Relaxed structures from a DFT study of Ga on B's site beside an adatom of H in free-standing monolayer h-BN

They can include metastable forms and reference structures, such as a clean host or a free molecule. Learned potentials proposed many of the starting structures, and made any amorphous part.

A slab (B80GaHN81, charge +1), relaxed in HSE06:
163
Lattice="22.4557 0 0 -11.2278 19.4472 0 0 0 16" pbc="T T F"
B -1.247 10.804 6.744
B 1.249 10.804 6.749
N -1.247 12.245 6.733
N 1.25 12.245 6.74
B -2.494 12.965 6.744
B 0.001 12.965 6.736
N 0.002 14.406 6.742
B 9.982 0.002 6.807
B 12.472 0.003 6.81
N 9.98 1.442 6.818
N 12.476 1.442 6.818
B 11.226 2.163 6.812
N 8.732 3.602 6.848
N 11.227 3.602 6.811
N 13.723 3.602 6.844
B 9.979 4.322 6.818
B 12.473 4.323 6.815
N 7.485 5.761 6.843
N 9.98 5.762 6.807
N 12.475 5.762 6.804
N 14.97 5.761 6.837
B 6.239 6.48 6.847
B 8.733 6.481 6.813
B 11.227 6.482 6.799
B 13.721 6.482 6.808
B 16.216 6.481 6.84
N -3.745 7.923 6.81
N -1.248 7.924 6.825
N 1.249 7.924 6.827
N 3.745 7.924 6.816
N 6.239 7.921 6.807
N 8.733 7.922 6.801
N 11.227 7.922 6.799
N 13.722 7.922 6.797
N 16.217 7.921 6.8
B -2.497 8.645 6.792
B 0.001 8.645 6.799
B 2.498 8.644 6.797
B 4.993 8.642 6.796
B 7.486 8.64 6.8
B 9.98 8.64 6.806
B 12.474 8.641 6.803
B 14.969 8.642 6.793
B 17.463 8.643 6.788
N -4.991 10.083 6.766
N -2.495 10.083 6.754
N 0.001 10.084 6.755
N 2.497 10.084 6.761
N 4.992 10.083 6.777
N 7.487 10.083 6.804
N 9.981 10.083 6.83
N 12.474 10.084 6.827
N 14.968 10.083 6.795
B -3.743 10.803 6.754
B 3.744 10.803 6.765
B 6.239 10.799 6.797
B 8.734 10.799 6.839
B 13.721 10.802 6.831
B 16.217 10.801 6.785
N -6.238 12.242 6.804
N -3.743 12.244 6.752
N 3.745 12.245 6.769
N 6.239 12.242 6.823
B -4.989 12.962 6.789
B 2.496 12.964 6.758
B 4.99 12.961 6.811
N -4.99 14.404 6.822
N -2.494 14.406 6.756
N 2.498 14.407 6.774
B -3.74 15.125 6.799
B -1.246 15.126 6.752
B 1.248 15.126 6.761
B 3.741 15.124 6.827
N -3.74 16.566 6.829
N -1.246 16.567 6.768
N 1.25 16.568 6.776
B -2.492 17.288 6.804
B 0 17.288 6.774
B 2.492 17.288 6.819
N -2.492 18.728 6.825
N 0.001 18.729 6.789
N 2.494 18.729 6.835
B 7.494 0.003 6.892
B 14.959 0.004 6.905
N 7.484 1.442 6.908
N 14.972 1.442 6.912
B 8.732 2.163 6.854
B 13.72 2.164 6.853
B 7.486 4.322 6.879
B 14.967 4.324 6.873
N 4.991 5.759 6.901
N 17.465 5.758 6.897
B -1.25 6.49 6.92
B 1.252 6.49 6.92
B 3.749 6.488 6.885
B 18.707 6.489 6.882
B 11.228 10.8 6.86
N 8.735 12.245 6.897
N 11.227 12.244 6.938
N 13.719 12.246 6.885
B 7.483 12.952 6.893
B 14.973 12.956 6.873
N -7.482 14.396 6.944
N 4.993 14.406 6.855
B -6.231 15.12 6.914
N 3.744 16.568 6.859
B -4.981 17.286 6.921
B 6.239 2.163 6.992
B 16.211 2.167 6.996
N 6.238 3.601 6.957
N 16.217 3.601 6.953
B 4.993 4.321 6.99
B 17.461 4.322 6.987
N -2.501 5.77 6.953
N 0 5.771 6.992
N 2.501 5.771 6.953
B 9.982 12.956 6.981
B 12.474 12.96 6.974
N 7.482 14.397 6.98
B 6.232 15.116 6.959
N -6.23 16.561 6.988
B 4.979 17.286 6.964
N -4.979 18.727 6.956
N 4.981 18.728 6.989
B 5.019 0.002 7.106
B 17.427 0.007 7.149
N 4.991 1.442 7.127
N 17.464 1.442 7.146
N 3.744 3.601 7.126
N 18.71 3.598 7.131
B -2.51 4.347 7.111
B 2.511 4.345 7.106
N 9.981 14.403 7.133
N 12.471 14.405 7.117
B -8.718 15.099 7.1
B 8.72 15.088 7.14
N 6.234 16.564 7.053
B 0.003 4.352 7.188
B -7.458 17.274 7.181
B 3.747 2.163 7.264
B 18.701 2.169 7.279
N -1.267 3.644 7.28
N 1.264 3.644 7.27
B 11.229 15.111 7.267
N -8.706 16.528 7.27
B 7.452 17.267 7.271
N -7.439 18.72 7.266
N 8.706 16.527 7.363
N 7.438 18.723 7.368
N 2.503 1.445 7.557
N 19.95 1.441 7.605
B -1.27 2.269 7.649
B 1.281 2.258 7.618
N 11.223 16.556 7.594
B -9.898 17.213 7.637
B -8.632 19.427 7.613
B 19.815 0.017 7.721
B 9.923 17.151 7.715
N -0.003 1.72 8.006
N -9.741 18.584 7.995
N 9.677 18.55 8.351
Ga 0.052 0.029 8.452
H 9.287 18.324 9.267

A slab (B80GaHN81, charge +1), relaxed in HSE06:
163
Lattice="22.4557 0 0 -11.2278 19.4472 0 0 0 16" pbc="T T F"
H -10.406 18.975 6.989
N 3.743 7.929 7.536
N 6.239 7.924 7.525
B 2.494 8.649 7.541
B 4.992 8.646 7.51
B 7.488 8.641 7.53
N 2.492 10.086 7.508
N 4.988 10.084 7.488
N 7.485 10.082 7.52
B 1.244 10.807 7.531
B 3.74 10.805 7.493
B 6.236 10.8 7.504
N 1.243 12.247 7.53
N 3.738 12.246 7.503
N 6.233 12.24 7.525
B 2.49 12.966 7.527
B 4.984 12.963 7.532
N 4.994 5.767 7.617
N 7.489 5.764 7.6
N 9.984 5.762 7.628
B 3.75 6.496 7.603
B 6.244 6.487 7.575
B 8.738 6.483 7.592
B 11.232 6.48 7.645
N 1.245 7.929 7.601
N 8.735 7.921 7.561
N 11.23 7.92 7.625
B -0.004 8.649 7.614
B 9.983 8.638 7.588
N -2.499 10.085 7.635
N -0.004 10.087 7.569
N 9.981 10.079 7.591
B -1.252 10.806 7.594
B 8.732 10.797 7.565
B 11.227 10.793 7.644
N -1.252 12.247 7.586
N 8.73 12.239 7.603
B -2.498 12.965 7.625
B -0.004 12.967 7.564
B 7.477 12.952 7.589
N -2.499 14.407 7.641
N -0.004 14.408 7.584
N 2.49 14.407 7.562
N 4.983 14.404 7.588
B -1.249 15.127 7.624
B 1.243 15.128 7.589
B 3.735 15.126 7.604
N 1.244 16.568 7.628
B 9.987 0.004 7.693
B 12.476 0.003 7.707
N 7.49 1.446 7.737
N 9.985 1.444 7.695
N 12.48 1.442 7.727
B 8.742 2.167 7.697
B 11.234 2.164 7.702
N 6.243 3.608 7.707
N 8.738 3.604 7.667
N 11.232 3.602 7.691
B 5.002 4.335 7.708
B 7.494 4.328 7.654
B 9.987 4.324 7.659
B 12.48 4.321 7.717
N 2.5 5.781 7.678
N 12.479 5.76 7.693
B 1.247 6.498 7.692
B 13.725 6.478 7.718
N -3.746 7.924 7.729
N -1.252 7.928 7.683
N 13.724 7.918 7.69
N 16.218 7.918 7.731
B -2.5 8.647 7.68
B 12.477 8.636 7.655
B 14.971 8.636 7.702
B 17.463 8.641 7.712
N -4.992 10.081 7.682
N 12.475 10.078 7.659
N 14.97 10.078 7.692
B -3.746 10.803 7.655
B 13.722 10.793 7.691
B 16.217 10.796 7.692
N -6.238 12.238 7.707
N -3.746 12.245 7.652
N 11.225 12.236 7.693
N 13.721 12.237 7.727
B 9.975 12.948 7.693
B 14.973 12.946 7.745
B -4.991 12.959 7.693
N -4.992 14.404 7.719
N 7.472 14.391 7.662
B -3.741 15.125 7.692
B 6.224 15.118 7.677
N -3.743 16.568 7.72
N -1.249 16.569 7.65
N 3.736 16.567 7.672
B -2.491 17.289 7.693
B -0.001 17.289 7.651
B 2.489 17.289 7.671
N -2.49 18.73 7.71
N 0.001 18.73 7.678
N 2.493 18.729 7.721
B 7.502 0.007 7.752
B 14.962 0.002 7.806
N 14.976 1.441 7.845
B 6.252 2.173 7.763
B 13.727 2.162 7.781
N 3.75 3.616 7.817
N 13.727 3.601 7.775
B 14.973 4.32 7.821
B 2.512 4.359 7.81
N -0.002 5.781 7.815
N 14.973 5.758 7.777
B -1.255 6.496 7.788
B 16.219 6.478 7.784
B 18.707 6.488 7.814
B 12.471 12.946 7.75
N -7.482 14.391 7.801
N 9.972 14.392 7.8
N 12.47 14.395 7.838
B -6.233 15.115 7.778
B 8.708 15.092 7.793
N -6.236 16.565 7.81
N 6.221 16.559 7.8
B -4.979 17.288 7.78
B 4.974 17.285 7.775
N -9.908 18.685 7.833
N -4.976 18.731 7.807
B 2.586 0.04 7.947
B 5.029 0.014 7.869
N 4.997 1.451 7.851
B 3.762 2.187 7.915
B 16.22 2.161 7.946
N 16.221 3.599 7.916
B 17.466 4.319 7.949
N -2.5 5.772 7.868
N 17.467 5.757 7.851
B 11.214 15.096 7.901
B 13.73 15.085 7.861
N -8.722 16.537 7.91
B 12.486 17.188 7.941
B -7.468 17.276 7.87
N -7.454 18.732 7.915
N 4.979 18.726 7.857
B 17.436 -0.001 8.027
N 1.266 3.66 7.991
B -2.509 4.348 8.035
B -0.003 4.363 8.003
N 8.691 16.52 7.975
B 7.448 17.268 7.989
N 17.47 1.439 8.081
N 2.497 1.461 8.078
N 18.716 3.598 8.085
N 11.211 16.553 8.067
B 18.717 2.158 8.217
N -1.257 3.648 8.166
N 7.44 18.711 8.155
B 1.283 2.276 8.289
B 9.898 17.197 8.277
N 19.972 1.433 8.482
B -1.26 2.259 8.508
B 8.64 19.408 8.502
N 0.06 1.724 8.793
N 9.764 18.531 8.785
Ga -11.208 19.433 9.011

A slab (B80GaHN81, net moment 1 μB), relaxed in HSE06:
163
Lattice="22.4557 0 0 -11.2278 19.4472 0 0 0 16" pbc="T T F"
H -10.685 19.137 6.92
B 4.99 8.645 7.24
N 2.493 10.086 7.234
N 4.989 10.084 7.221
N 7.485 10.083 7.245
B 3.74 10.805 7.224
B 6.236 10.803 7.231
N 3.739 12.245 7.23
N 6.234 12.242 7.24
B 4.987 12.965 7.247
N 2.497 5.774 7.347
N 4.992 5.766 7.317
N 7.487 5.763 7.317
N 9.983 5.762 7.346
B 3.744 6.489 7.301
B 6.239 6.484 7.293
B 8.735 6.482 7.314
N 1.245 7.927 7.296
N 3.743 7.927 7.254
N 6.238 7.924 7.255
N 8.734 7.922 7.287
N 11.23 7.921 7.336
B -0.003 8.645 7.31
B 2.493 8.646 7.257
B 7.486 8.643 7.259
B 9.982 8.641 7.304
N -2.497 10.085 7.333
N -0.003 10.086 7.28
N 9.98 10.081 7.297
N 12.476 10.08 7.347
B -3.744 10.803 7.35
B -1.25 10.805 7.302
B 1.245 10.806 7.252
B 8.732 10.802 7.274
B 11.228 10.8 7.33
N -3.744 12.245 7.348
N -1.25 12.246 7.299
N 1.244 12.246 7.253
N 8.73 12.242 7.291
B -2.497 12.965 7.33
B -0.003 12.966 7.283
B 2.492 12.966 7.251
B 7.48 12.961 7.279
N -2.497 14.406 7.346
N -0.003 14.407 7.302
N 2.491 14.407 7.279
N 4.985 14.405 7.285
N 7.476 14.398 7.323
B -1.249 15.127 7.336
B 1.245 15.127 7.306
B 3.739 15.127 7.305
B 6.231 15.125 7.342
N 1.245 16.567 7.341
B 7.492 0.003 7.429
B 9.984 0.002 7.399
B 12.477 0.001 7.412
N 7.488 1.443 7.417
N 9.983 1.442 7.402
N 12.479 1.441 7.431
B 6.241 2.166 7.424
B 8.737 2.163 7.397
B 11.232 2.161 7.411
N 3.746 3.61 7.449
N 6.24 3.605 7.386
N 8.736 3.603 7.374
N 11.231 3.601 7.402
B 2.499 4.339 7.44
B 4.993 4.327 7.381
B 7.489 4.324 7.357
B 9.984 4.322 7.373
B 12.48 4.32 7.422
N -0.002 5.773 7.448
N 12.478 5.76 7.399
B -1.251 6.487 7.438
B 1.245 6.488 7.359
B 11.231 6.48 7.359
B 13.727 6.479 7.415
N -3.743 7.922 7.409
N -1.25 7.926 7.363
N 13.725 7.92 7.385
N 16.22 7.919 7.415
B -4.99 8.64 7.397
B -2.497 8.644 7.367
B 12.477 8.64 7.354
B 14.972 8.639 7.391
N -4.991 10.082 7.371
N 14.971 10.08 7.376
B -6.237 10.8 7.376
B 13.723 10.799 7.368
N -6.238 12.241 7.383
N 11.226 12.241 7.354
N 13.722 12.241 7.385
B -4.991 12.963 7.376
B 9.977 12.96 7.351
B 12.472 12.959 7.392
B 14.971 12.957 7.403
N -7.483 14.398 7.439
N -4.991 14.405 7.396
N 9.975 14.399 7.418
N 12.471 14.401 7.442
B -6.237 15.122 7.431
B -3.743 15.126 7.383
B 8.719 15.114 7.413
N -3.743 16.567 7.405
N -1.249 16.567 7.361
N 3.738 16.567 7.36
N 6.227 16.563 7.432
B -4.987 17.288 7.442
B -2.494 17.288 7.392
B 0 17.288 7.363
B 2.493 17.288 7.372
B 4.984 17.287 7.431
N -9.922 18.694 7.417
N -2.492 18.728 7.406
N 0.001 18.728 7.389
N 2.495 18.728 7.417
B 2.536 0.024 7.509
B 5.006 0.007 7.492
B 14.971 0 7.479
N 4.992 1.446 7.472
N 14.976 1.44 7.517
B 3.744 2.172 7.514
B 13.729 2.16 7.472
N 13.727 3.6 7.469
B 14.976 4.318 7.502
N -2.496 5.766 7.507
N 14.974 5.759 7.463
N 17.469 5.757 7.512
B -3.742 6.482 7.476
B 16.222 6.477 7.463
B 11.219 15.119 7.485
B 13.724 15.108 7.47
N 8.708 16.541 7.542
N -8.728 16.55 7.501
N -6.237 16.566 7.453
B 12.475 17.239 7.496
B -7.481 17.284 7.483
N -7.469 18.731 7.513
N -4.983 18.729 7.461
N 4.986 18.726 7.504
N 2.493 1.454 7.622
B 16.227 2.158 7.596
N 1.257 3.636 7.566
N 16.222 3.599 7.576
B -2.495 4.328 7.637
B -0.003 4.338 7.584
B 17.473 4.315 7.594
N 11.215 16.561 7.6
B 7.47 17.28 7.566
B 6.232 19.444 7.631
N 17.472 1.438 7.693
N -1.25 3.621 7.715
N 18.719 3.596 7.695
N 7.467 18.718 7.702
B 1.251 2.22 7.818
B 18.73 2.151 7.805
B 9.93 17.253 7.797
N 19.972 1.433 8.016
B -1.23 2.201 8.011
B 8.706 19.411 8.001
N 0.047 1.607 8.243
N 9.86 18.601 8.229
Ga -11.12 19.379 9.08

A slab (B80GaHN81, charge -1), relaxed in r2SCAN+rVV10:
163
Lattice="22.4948 0 0 -11.2474 19.4811 0 0 0 16" pbc="T T F"
H -0.001 0.001 6.14
Ga 0 0 7.695
N 0 1.653 8.586
N -9.816 18.654 8.586
N 9.816 18.654 8.586
B -8.71 19.449 8.95
N 2.507 1.448 8.988
N 19.988 1.448 8.991
B -1.241 2.213 8.953
B 1.241 2.213 8.951
N 11.248 16.585 8.989
B -9.951 17.299 8.951
B 9.951 17.299 8.951
B 8.711 19.449 8.951
B 3.732 2.154 9.258
B 18.764 2.154 9.263
N -1.258 3.63 9.33
N 1.259 3.63 9.327
B 11.248 15.172 9.263
N -8.733 16.576 9.326
N 8.733 16.576 9.326
N -7.474 18.756 9.324
N 7.474 18.756 9.325
N 4.997 1.443 9.394
N 17.498 1.443 9.399
N 3.748 3.606 9.397
N 18.747 3.606 9.404
B 0 4.331 9.417
B 2.498 4.331 9.448
N 9.999 14.432 9.401
N 12.497 14.432 9.403
B 8.745 15.152 9.449
B -7.496 17.315 9.412
B 7.497 17.315 9.412
B -6.247 19.478 9.443
B 6.248 19.478 9.447
B 6.238 2.16 9.503
B 16.258 2.16 9.509
N 6.247 3.606 9.52
N 16.248 3.606 9.529
B -2.497 4.331 9.454
B 4.99 4.321 9.506
B 17.506 4.321 9.515
N 11.248 12.268 9.532
B 10 12.999 9.513
B 12.496 12.999 9.516
B -8.745 15.152 9.451
B 7.495 -0.001 9.636
B 15 -0.001 9.639
N 7.495 1.442 9.592
N 15 1.442 9.597
B 8.743 2.162 9.623
B 13.753 2.162 9.627
N 8.747 3.607 9.604
N 11.248 3.607 9.633
N 13.749 3.607 9.61
B 7.493 4.326 9.578
B 9.996 4.327 9.619
B 12.499 4.327 9.622
B 15.002 4.326 9.586
N -2.501 5.775 9.61
N 0 5.774 9.603
N 2.501 5.775 9.604
N 4.997 5.769 9.598
N 7.497 5.771 9.608
N 9.998 5.772 9.618
N 12.498 5.772 9.621
N 14.998 5.771 9.617
N 17.498 5.769 9.609
B 3.747 6.491 9.644
B 6.244 6.49 9.63
B 8.746 6.493 9.623
B 11.248 6.493 9.622
B 13.75 6.493 9.629
B 16.251 6.49 9.64
N 8.748 7.937 9.639
N 11.248 7.937 9.624
N 13.748 7.937 9.646
B 9.998 8.66 9.627
B 12.498 8.661 9.631
N 9.998 10.103 9.616
N 12.497 10.103 9.619
B 8.749 10.828 9.635
B 11.248 10.829 9.59
B 13.746 10.828 9.641
N 8.75 12.269 9.604
N 13.746 12.269 9.608
B 7.5 12.991 9.646
N -7.496 14.427 9.607
N 7.497 14.427 9.603
N -6.246 16.594 9.596
N 6.247 16.593 9.596
B -5.003 17.318 9.649
N -4.995 18.759 9.596
N 4.996 18.759 9.599
B 9.997 -0.001 9.712
B 12.499 -0.001 9.713
N 9.997 1.443 9.669
N 12.499 1.443 9.672
B 11.248 2.163 9.659
B -3.746 6.491 9.653
B -1.248 6.489 9.661
B 1.249 6.489 9.658
N -3.749 7.936 9.733
N 3.75 7.936 9.723
N 6.248 7.935 9.679
N 16.247 7.935 9.69
B -4.998 8.657 9.734
B 4.998 8.657 9.723
B 7.497 8.659 9.668
B 14.998 8.659 9.677
N 7.499 10.102 9.681
N 14.996 10.102 9.69
B -6.249 10.824 9.733
B 6.249 10.824 9.724
N -6.249 12.266 9.731
N 6.249 12.266 9.724
B -7.499 12.991 9.651
N 5 14.431 9.748
B -6.251 15.155 9.655
B 6.252 15.155 9.653
N -3.75 16.595 9.745
N 3.75 16.595 9.745
B 5.003 17.317 9.65
N -2.499 18.76 9.713
N 0 18.76 9.747
N 2.5 18.76 9.715
N -1.249 7.935 9.758
N 1.25 7.935 9.754
B -2.498 8.655 9.775
B 0 8.654 9.787
B 2.499 8.655 9.768
N -4.999 10.101 9.769
N -2.5 10.1 9.822
N 0 10.1 9.837
N 2.5 10.1 9.815
N 5 10.101 9.759
B -3.75 10.822 9.808
B -1.25 10.821 9.844
B 1.25 10.821 9.84
B 3.75 10.822 9.799
N -3.75 12.266 9.82
N 3.75 12.266 9.813
B -5.001 12.989 9.772
B -2.501 12.988 9.841
B 2.501 12.988 9.836
B 5.001 12.989 9.765
N -5 14.431 9.752
N -2.5 14.431 9.831
N 2.501 14.431 9.828
B -3.752 15.154 9.78
B -1.251 15.153 9.833
B 1.251 15.153 9.832
B 3.753 15.154 9.778
N -1.25 16.595 9.805
N 1.25 16.595 9.805
B -2.502 17.317 9.757
B 0 17.317 9.789
B 2.503 17.317 9.758
N -1.25 12.265 9.86
N 1.25 12.265 9.857
B 0 12.987 9.86
N 0 14.431 9.853

A slab (B80GaHN81, charge -1), relaxed in HSE06:
163
Lattice="22.4557 0 0 -11.2278 19.4472 0 0 0 16" pbc="T T F"
H -11.224 19.445 6.148
Ga 0.002 -0.002 7.713
N 0.001 1.653 8.604
N -9.794 18.62 8.608
N 9.795 18.619 8.604
N 2.504 1.445 9.021
N 19.952 1.445 9.014
B -1.239 2.21 8.97
B 1.24 2.21 8.974
N 11.228 16.556 9.019
B -9.933 17.268 8.977
B 9.933 17.268 8.974
B -8.693 19.415 8.978
B 8.693 19.415 8.972
B 3.725 2.15 9.299
B 18.731 2.15 9.291
N -1.257 3.625 9.34
N 1.257 3.625 9.344
B 11.228 15.146 9.296
N -8.717 16.546 9.349
N 8.717 16.546 9.347
N 7.46 18.723 9.345
N 4.988 1.44 9.444
N 17.468 1.44 9.435
N 3.742 3.599 9.44
N 18.714 3.599 9.429
B 0 4.325 9.425
N 9.981 14.407 9.438
N 12.474 14.407 9.437
B -7.482 17.285 9.434
B 7.483 17.285 9.431
N -7.46 18.723 9.352
B -2.493 4.325 9.467
B 2.493 4.324 9.475
B -8.729 15.125 9.476
B 8.729 15.126 9.477
B -6.236 19.444 9.483
B 6.236 19.444 9.476
B 6.226 2.156 9.568
B 16.23 2.156 9.559
N 6.236 3.6 9.593
N 16.22 3.6 9.583
B 4.981 4.313 9.564
B 17.475 4.314 9.552
N -2.497 5.766 9.615
N 0 5.766 9.603
N 2.497 5.766 9.625
N 17.468 5.759 9.639
N 11.228 12.247 9.587
N 13.721 12.248 9.647
B 9.982 12.977 9.561
B 12.473 12.977 9.559
N -7.483 14.402 9.625
N 7.483 14.402 9.629
N -6.234 16.564 9.615
N 6.235 16.564 9.613
N -4.986 18.727 9.636
N 4.987 18.727 9.63
B 7.482 -0.001 9.688
B 14.974 -0.001 9.683
N 7.481 1.44 9.661
N 9.979 1.441 9.747
N 12.477 1.441 9.745
N 14.975 1.44 9.654
B 8.727 2.159 9.704
B 11.228 2.159 9.743
B 13.729 2.159 9.699
N 8.731 3.601 9.698
N 11.228 3.601 9.73
N 13.725 3.601 9.691
B 7.479 4.318 9.664
B 9.978 4.32 9.719
B 12.478 4.32 9.715
B 14.977 4.318 9.655
N 4.988 5.759 9.654
N 7.484 5.761 9.695
N 9.98 5.762 9.722
N 12.476 5.762 9.717
N 14.972 5.761 9.684
B -3.74 6.48 9.664
B -1.246 6.479 9.657
B 1.246 6.479 9.662
B 3.74 6.48 9.678
B 6.233 6.478 9.698
B 8.73 6.481 9.717
B 11.228 6.482 9.721
B 13.726 6.481 9.709
B 16.223 6.478 9.684
N -3.743 7.923 9.733
N -1.248 7.923 9.744
N 3.743 7.923 9.749
N 6.237 7.922 9.74
N 8.732 7.923 9.727
N 11.228 7.924 9.717
N 13.723 7.923 9.718
N 16.219 7.922 9.724
B -4.989 8.642 9.745
B 7.484 8.644 9.738
B 9.98 8.646 9.715
B 12.476 8.646 9.71
B 14.972 8.644 9.725
N 7.486 10.085 9.74
N 9.981 10.086 9.692
N 12.475 10.086 9.688
N 14.97 10.085 9.727
B -6.238 10.805 9.748
B 8.734 10.81 9.697
B 11.228 10.811 9.658
B 13.722 10.81 9.689
N -6.238 12.244 9.741
N 8.735 12.248 9.653
B -7.486 12.968 9.673
B 7.486 12.968 9.68
B -6.24 15.128 9.668
B 6.24 15.128 9.671
B -4.994 17.287 9.675
B 4.994 17.287 9.672
B 9.979 0 9.771
B 12.477 0 9.769
N 1.248 7.923 9.75
B -2.494 8.641 9.763
B 0 8.64 9.773
B 2.494 8.641 9.774
B 4.989 8.642 9.76
N -4.99 10.084 9.771
N -2.495 10.083 9.803
N 0 10.083 9.818
N 2.495 10.083 9.814
N 4.99 10.084 9.787
B -3.743 10.804 9.796
B -1.248 10.803 9.823
B 1.248 10.803 9.829
B 3.743 10.804 9.809
B 6.238 10.806 9.762
N -3.743 12.245 9.808
N -1.248 12.244 9.843
N 1.248 12.244 9.847
N 3.743 12.245 9.818
N 6.238 12.244 9.752
B -4.992 12.967 9.77
B -2.496 12.965 9.828
B 0 12.965 9.849
B 2.496 12.965 9.835
B 4.992 12.967 9.78
N -4.99 14.405 9.755
N -2.495 14.406 9.827
N 2.496 14.406 9.832
N 4.99 14.405 9.761
B -3.745 15.127 9.785
B -1.248 15.126 9.838
B 1.249 15.126 9.839
B 3.745 15.127 9.788
N -3.743 16.566 9.763
N -1.248 16.566 9.826
N 1.248 16.567 9.826
N 3.743 16.566 9.763
B -2.498 17.287 9.786
B 0 17.287 9.819
B 2.498 17.287 9.785
N -2.495 18.727 9.76
N 0 18.727 9.797
N 2.495 18.727 9.758
N 0 14.406 9.852

A slab (B80GaHN81, charge -2, net moment 1 μB), relaxed in r2SCAN+rVV10:
163
Lattice="22.4948 0 0 -11.2474 19.4811 0 0 0 16" pbc="T T F"
B 0.001 12.987 6.147
N 0.001 14.431 6.15
B -2.498 8.656 6.236
B 0.001 8.655 6.224
B 2.499 8.656 6.236
N -4.999 10.101 6.237
N -2.499 10.101 6.191
N 0.001 10.1 6.175
N 2.5 10.101 6.191
N 5 10.101 6.237
B -3.749 10.823 6.204
B -1.249 10.822 6.169
B 1.25 10.822 6.169
B 3.75 10.823 6.204
N -3.749 12.266 6.192
N -1.249 12.266 6.15
N 1.251 12.266 6.15
N 3.75 12.266 6.191
B -5 12.989 6.236
B -2.5 12.988 6.169
B 2.501 12.988 6.169
B 5.001 12.989 6.236
N -2.5 14.431 6.175
N 2.501 14.431 6.175
B -3.751 15.153 6.224
B -1.25 15.153 6.169
B 1.251 15.153 6.168
B 3.752 15.153 6.224
N -1.25 16.595 6.19
N 1.251 16.595 6.19
B -2.501 17.317 6.234
B 0.001 17.317 6.202
B 2.502 17.317 6.234
N 0.001 18.76 6.234
B 7.496 -0.001 6.343
B 9.997 -0.001 6.265
B 12.499 -0.001 6.265
B 15 -0.001 6.343
N 9.997 1.443 6.296
N 12.499 1.443 6.296
B 8.743 2.162 6.339
B 11.248 2.163 6.302
B 13.753 2.162 6.339
N 8.747 3.607 6.35
N 11.248 3.607 6.319
N 13.749 3.607 6.349
B 9.996 4.327 6.332
B 12.499 4.327 6.331
N 9.998 5.772 6.331
N 12.498 5.772 6.331
B -3.746 6.491 6.344
B -1.248 6.49 6.344
B 1.249 6.49 6.344
B 3.747 6.491 6.345
B 6.245 6.49 6.34
B 8.746 6.493 6.332
B 11.248 6.494 6.329
B 13.75 6.493 6.332
B 16.251 6.49 6.34
N -3.749 7.936 6.271
N -1.249 7.936 6.253
N 1.25 7.936 6.253
N 3.75 7.937 6.272
N 6.248 7.936 6.298
N 8.748 7.937 6.321
N 11.248 7.937 6.332
N 13.748 7.937 6.321
N 16.248 7.936 6.297
B -4.997 8.657 6.267
B 4.998 8.657 6.267
B 7.498 8.659 6.304
B 9.998 8.661 6.333
B 12.498 8.661 6.333
B 14.998 8.659 6.304
N 7.499 10.103 6.298
N 14.997 10.103 6.298
B -6.248 10.824 6.267
B 6.249 10.824 6.267
B 8.749 10.829 6.342
B 13.747 10.829 6.342
N -6.248 12.266 6.272
N 6.249 12.266 6.272
B -7.498 12.991 6.346
B 7.5 12.991 6.346
N -4.999 14.431 6.253
N 5 14.431 6.253
B -6.251 15.155 6.345
B 6.252 15.155 6.345
N -3.749 16.595 6.252
N 3.75 16.595 6.252
B -5.002 17.317 6.343
B 5.003 17.317 6.344
N -2.499 18.76 6.27
N 2.5 18.76 6.27
N 7.495 1.442 6.377
N 15.001 1.442 6.377
N 6.247 3.606 6.445
N 16.249 3.606 6.445
B 7.493 4.326 6.38
B 15.003 4.326 6.38
N -2.5 5.775 6.39
N 0.001 5.775 6.4
N 2.501 5.775 6.39
N 4.997 5.769 6.378
N 7.497 5.771 6.35
N 14.999 5.771 6.35
N 17.499 5.769 6.378
N 9.999 10.103 6.352
N 12.498 10.103 6.351
B 11.248 10.829 6.382
N 8.75 12.269 6.38
N 11.248 12.268 6.447
N 13.746 12.269 6.38
N -7.496 14.428 6.391
N 7.497 14.428 6.391
N -6.246 16.594 6.399
N 6.247 16.594 6.4
N -4.995 18.759 6.388
N 4.996 18.759 6.389
B 6.238 2.16 6.467
B 16.258 2.16 6.467
B -2.497 4.332 6.541
B 2.498 4.332 6.541
B 4.99 4.322 6.467
B 17.505 4.322 6.468
B 10 12.999 6.47
B 12.496 12.999 6.47
B -8.744 15.153 6.543
B 8.745 15.152 6.543
B -6.247 19.478 6.54
B 6.248 19.478 6.541
N 4.997 1.443 6.584
N 17.499 1.443 6.585
N 3.748 3.606 6.584
N 18.747 3.606 6.584
B 0.001 4.332 6.581
N 9.999 14.433 6.587
N 12.497 14.433 6.586
B -7.495 17.315 6.581
B 7.497 17.315 6.582
B 3.733 2.155 6.724
B 18.763 2.155 6.725
N -1.258 3.63 6.665
N 1.259 3.63 6.665
B 11.248 15.172 6.727
N -8.732 16.576 6.667
N 8.733 16.576 6.668
N -7.473 18.756 6.664
N 7.474 18.756 6.666
N 2.508 1.448 6.998
N 19.987 1.448 6.999
B -1.241 2.213 7.039
B 1.242 2.213 7.039
N 11.248 16.586 7.001
B -9.95 17.3 7.041
B 9.952 17.3 7.041
B -8.709 19.449 7.039
B 8.71 19.449 7.04
N 0.001 1.653 7.403
N -9.815 18.655 7.405
N 9.816 18.655 7.406
Ga 0.001 0.001 8.297
H 0.002 0.001 9.853
